Calculated properties

At the rev-vdW-DF2 level, the reaction CH₃N(C)CHCHN(CH₂)CH₂* → CH₂N(CH₂)CHCH* + CH₃NC* on Ni-terminated δ-Ni₂Si(100) (axes b < a < c) (remark: this method missed its lab check) shows a reaction barrier measured from the adsorbed reactant of 1.28 eV.

At the ωB97M-V//ωB97X-D3(BJ) level, the gas-phase dissociative ionization e⁻ + WO2Br → WOBr + O⁺ + 2 e⁻ (remark: not checked against measurements) shows an Eth (thermochemical, 0 K) of 20.76 eV.